A W-for-Hf substitution next to a Sr-for-Hf substitution (W_Hf–Sr_Hf) in monoclinic hafnium dioxide in P21/c (charge -1, spin 1/2, about C1 symmetry, nucleus: Hf with 7 O at 2.04 to 2.22 Å, 3.39 Å from the atom with the most spin) was studied in DD-PBE0 on HSE06 geometries (remark: hardly checked against measurements for such a metal; the isotropic part lacks core polarization), where its ¹⁷⁷Hf isotropic hyperfine parameter a_iso equals 21.8 MHz and its ¹⁷⁷Hf dipolar HFC A_dip (A∥ = A_iso + 2A_dip) equals 0.68 MHz.